a-InGaZnO4 at a low density of 5.53 g/cm³, O atom (bonded to 1 Ga and 2 Zn at 1.81 to 1.94 Å), defect-free, quenched sample 4 by HSE06 on r2SCAN geometries (remark: such values missed their lab check; a learned potential made the glass; the sign means little, as η is near 1) -> C_Q (e²qQ/h) of ¹⁷O 4.20 MHz